First-principles data

Q: What does CCSD(T)//ωB97X-D3(BJ) give for the gas-phase dissociative ionization e⁻ + SnHI → SnH + I⁺ + 2 e⁻ (remark: not checked against measurements)?
A: The thermochemical threshold energy at 0 K is 12.88 eV.

Q: What does rev-vdW-DF2 with spin-orbit coupling give for Janus WSSe (Se-W-S from bottom to top) on monolayer WSe$_{2}$ with AbA CaC stacking (registry given bottom first, anions in caps, strained to a shared lattice constant a) (remark: not checked against measurements)?
A: The valence band maximum relative to the vacuum above (at K) is -5.721 eV, the share of the valence band maximum on layer 1 from the bottom is 99 %, the share of the valence band maximum on layer 2 from the bottom is 1 %, the conduction band minimum relative to the vacuum above (at 0.55 of the way from Γ to K) is -4.609 eV, the share of the conduction band minimum on layer 1 from the bottom is 61 % and the share of the conduction band minimum on layer 2 from the bottom is 39 %.

Q: What does HSE give for hydrogen interstitial near the interface of nitrided SiO$_{2}$ on polar 4H-SiC surfaces (1.2 Å into the amorphous SiO2 from interface 2, the C face, (000-1), of 4H-SiC against nitrided SiO2, bonded to 1 N at charge +1, bonded to 1 O at charge -1) (remark: one site in one model; a metastable level; the H stays a proton, with its electrons on the stack's own atoms; this method missed its lab check)?
A: The transition level above valence band of 4H-SiC (0/-1) is 1.85 eV, the transition level below conduction band of 4H-SiC (0/-1) is 1.28 eV, the transition level above valence band of amorphous SiO2 (0/-1) is 4.13 eV and the transition level below conduction band of amorphous SiO2 (0/-1) is 3.34 eV.

Q: What does r²SCAN+rVV10//rev-vdW-DF2 give for Mo(NH)F$_{3}$* dissociation to MoNF$_{3}$* and H* on the Mo/N termination of β-Mo$_{2}$N(001) (remark: the same calculation in rev-vdW-DF2 missed its lab check)?
A: The activation barrier from the adsorbed reactant is 1.11 eV.

Task: estimate the HSE result for H_Se in free-standing monolayer GaSe.
Answer: highest stable charge 1 e and lowest stable charge -1 e

Task: estimate the HSE06 (relaxed in HSE06) result for an O vacancy in amorphous In-Ga-Zn oxide (In:Ga:Zn = 1:1:2) (162-atom sample no. 7) (remark: a learned potential made the glass; not checked against measurements; corrected for the glass's own relaxation).
Answer: long-range migration barrier from the deepest site (charge +2) 1.48 eV

Q: What does rev-vdW-DF2 give for the reaction acac* → CH3C(CH)O* + CH3CO* on Ru(10-15) (acac: acetylacetonate) (remark: not checked against measurements)?
A: The reaction energy (each species adsorbed separately) is 0.04 eV.

Q: What does HSE give for a $\mathrm{As_{i}}$ center in InP (indium(III) phosphide) (each chemical potential set to the energy per atom of the pure element) (remark: a lower state may be missing; the guest may have taken a host atom's site; not checked against measurements)?
A: The formation energy with Fermi level in mid gap is 3.21 eV, the most stable charge with Fermi level in mid gap is 1 e, the formation energy with Fermi level at valence band top (charge +1) is 2.50 eV and the formation energy with Fermi level at valence band top (charge 0) is 3.30 eV.

Q: What does r²SCAN on r²SCAN+rVV10 geometries give for the reaction Si-C + CH3OH → Si-OCH3 + H-C of one molecule with one Si-C bond in hydrogenated amorphous silicon carbonitride (a-SiCN:H, 39 at.% H, Si$_{36}$N$_{22}$C$_{28}$H$_{54}$ cell) (attack on Si bonded to 2 N and 2 C, cleaving one 1.92 Å bond to C that carries 1 H and 3 Si, at 93°, 102° and 146° to that bond, site chosen for low TS energy) (remark: not checked against measurements; the glass is a bond-switching model)?
A: The energy of the molecule beside the bond before it reacts (relative to the free gas and the empty glass) is -0.28 eV.

Task: estimate the r²SCAN result for P substituting for Cu at the coincidence interface of Al-terminated θ-CuAl2(001) with TiN(001) (one solute atom per 0.72 nm², matched at 1:4 surface cells, rotated by 0°, TiN strained by 0.3% and 0.3%) (remark: not checked against measurements; an idealized interface, with no sites tried inside the TiN).
Answer: free-surface segregation energy from a substitutional site in bulk CuAl2 (negative if bound) (solute on the CuAl2 fracture surface) -1.19 eV

Task: estimate the RPBE//r²SCAN+rVV10 result for the reaction SiH2Cl2(g) → SiH2Cl* + Cl* (dissociative adsorption) at the two atoms of one dimer (bare Si and bare Si) on bromine-passivated (2×1) reconstruction of the silicon (001) surface, outside the reaction site (periodic surface cell, 2.36 nm²) (remark: r2SCAN+rVV10 missed its lab check on barriers).
Answer: activation barrier (from the adsorbed state) 0.18 eV, transition-state energy (relative to the separated reactants) 0.35 eV, reverse barrier 1.37 eV and overall barrier (largest rise from any state to a later one) 0.35 eV

Task: estimate the r²SCAN+rVV10 result for the reaction PH3(g) → PH2* + H* (dissociative adsorption) at the two atoms of one dimer (bare Si and bare Si) on clean Si(001)-(2×1) with a subsurface Ga atom under the reaction site (periodic surface cell, 2.36 nm²).
Answer: length of the new P-Si bond in the product 2.27 Å and length of the new H-Si bond in the product 1.49 Å

Task: estimate the ωB97M-V/SMD//B3LYP-D4 with no outer waters result for the [Ru(NH$_{3}$)(OH)(H$_{2}$O)$_{4}$]⁺ cation in water (octahedral, S = 0).
Answer: intrinsic atomic orbital charge on Ru 0.86 e, intrinsic atomic orbital charge on the ammonia ligand 0.25 e, mean intrinsic atomic orbital charge per water ligand 0.15 e, intrinsic atomic orbital charge on the hydroxide ligand -0.69 e and intrinsic atomic orbital charge on the most positive H 0.431 e

Q: What does r²SCAN give for tetragonal MoSi$_{2}$ (molybdenum disilicide) [I4/mmm] (C11b crystal, stretched in the [100] direction, cell otherwise free to relax) (remark: past the first instability in r2SCAN)?
A: The strain energy (at 15% tensile strain) is 275.3 meV/atom, the strain energy (at 16.4% tensile strain) is 321.0 meV/atom, the strain energy (at 17.5% tensile strain) is 354.6 meV/atom, the strain energy (at 18.1% tensile strain) is 373.6 meV/atom, the strain energy (at 18.8% tensile strain) is 391.9 meV/atom and the strain energy (at 20% tensile strain) is 425.5 meV/atom.

Q: What does r²SCAN ΔSCF on r²SCAN+rVV10 geometries give for a C atom (bonded to 3 H and O; one of 4 alike) of intact adsorbed Hf(OMe)4 on Mo(110) (clean surface) (at a coverage of 0.89/nm²) (remark: its lab check passed, but had no case like this)?
A: The core-level C 1s binding energy (from the Fermi level, calibrated to one measured line) is 286.11 eV.

Task: estimate the r²SCAN with semicore states result for an O atom (bonded to 1 In, 1 Ga and 1 Zn at 1.86 to 2.14 Å) in a-In–Ga–Zn–O with cation ratio In:Ga:Zn = 2:1:1 (quenched structure 2, no defects) (remark: such values missed their lab check; a learned potential made the glass).
Answer: quadrupole coupling C_Q of ¹⁷O 4.12 MHz

Q: What does transition-state theory on r²SCAN+rVV10 give for one HF molecule in amorphous sp²-bonded BN (at one cell's bottleneck, centred 1.84 Å from the nearest atom of the undisturbed glass, closest contact H to N 1.88 Å) (remark: not checked against measurements; the glass is a bond-switching model; may hold only below about 10^2 Pa; for the intact gas, which may also react with the glass; the gas reacts beyond the saddle; uncertain by an order of magnitude or more; a real film may be far more permeable)?
A: The log10 of the permeability in mol/(m s Pa) (that cell's, dilute gas, 25 °C) is -53.7.

Q: What does ωB97M-V/C-PCM//B3LYP-D4 give for acidic Ti–O hydrolysis (cluster: TiF$_{3}$-OTi(OH)$_{3}$, model for: TiO$_{2}$, etchant: aq. H$_{3}$O⁺) (3 additional explicit water molecules, 1 M etchant, hydrolysis) (remark: this method missed its lab check; probably too high, as the hydronium must stay beside the bond; includes the metal's uptake of water; the metal may hold too few waters; forms with a further bridge, which can be much lower, were left out)?
A: The Gibbs energy of the reactant complex relative to the separated reactants (25 °C) is -14.1 kJ/mol, the Gibbs energy of the transition state relative to the separated reactants (Ti-O breaks, 25 °C) is 43.6 kJ/mol and the Gibbs energy of the product complex relative to the separated reactants (25 °C) is 49.7 kJ/mol.

Q: What does LAK give for Al_Hf in the TiN(001)/m-HfO$_{2}$(010)/TiN(001) stack (interface #1, 10.7 Å from the electrode's outermost atomic layer, in the monoclinic phase of HfO$_{2}$, CN = 7 (O), 9.4×10¹³/cm²) (remark: one site in one model; not checked against measurements)?
A: The formation energy at the electrode's Fermi level (against fcc Al and hcp Hf) is 1.55 eV.

Q: What does r²SCAN give for a Zn atom (bonded to 4 O; 3.42 Å from the defect) at an O vacancy holding one H (charge +1; as H on metal; the missing O was bonded to 3 Ga and 1 Zn; nearest metals Ga at 2.1 Å, Zn at 2.2 Å, Ga at 2.4 Å, Ga at 2.5 Å and Ga at 3.1 Å) in amorphous InGaZnO4 of low density (5.53 g/cm³) (remark: such values missed their lab check; a learned potential made the glass; the structure isn't a minimum in HSE06)?
A: The quadrupole coupling C_Q of ⁶⁷Zn is -26.5 MHz and the field-gradient asymmetry η is 0.67.

Q: What does PBE0-D3(BJ)/SMD//B3LYP-D4 with no outer waters give for the aqueous conversion of [Co(C2O4)(H2O)4] (octahedral, quartet, ligand bound by 2 carboxyl O) to [Co(C2O4)(H2O)3] (trigonal bipyramidal, quartet, ligand bound by 2 carboxyl O) (balanced by liquid water; ligand, in any protonation state: oxalate) (remark: not checked against measurements)?
A: The standard Gibbs energy change at 25 °C is 18.7 kJ/mol.

Q: What does LDA give for polar orthorhombic (Pca21) HfO$_{2}$ with Tm on 12.5% of the cation sites and compensating vacancies on 3.12% of the O sites (σ = 0, Hf$_{28}$Tm$_{4}$O$_{62}$ SQS (one configuration), monodomain, direction 1 = longest axis, direction 3 = +P defined from the fluorite structure) (remark: not checked against measurements)?
A: The elastic constant C44 is 76 GPa, the elastic constant C55 is 67 GPa and the elastic constant C66 is 106 GPa.

Task: estimate the r²SCAN on r²SCAN+rVV10 geometries result for a surface Si atom (bonded to 3 O, and to Si of the adsorbate; 1.7 Å below the adsorbate-free surface's top heavy atom) beside reacted SiF2 (turned into F2HOSi (with OH from the slab, on Si)) on silanol-terminated SiO$_{2}$ (α-cristobalite, (101) face) with 4.9 single ≡Si–OH sites per nm² (at a coverage of 0.61/nm²) (remark: other products may be lower).
Answer: Bader charge of Si (ground state) 2.60 e and Bader charge of Si (with the core hole, counting its charge) 2.20 e

Q: What does r²SCAN+rVV10 give for the reaction RuCp2 → C10H9Ru* + H* (by C-H scission, with the H going to the surface's N; RuCp2 = bis(cyclopentadienyl)ruthenium) at a full inhibitor layer of pyridine (bound by pyridine → C5H4N* + ½ H2; 4.5 per nm²), less one molecule per cell, on TiN (100), bare (simulation cell cross-section 1.78 nm²) (remark: not checked against measurements; other bonds change too; the inhibitors move aside, over an unknown barrier)?
A: The reaction energy (from the separated reactants to the adsorbed products) is 1.27 eV.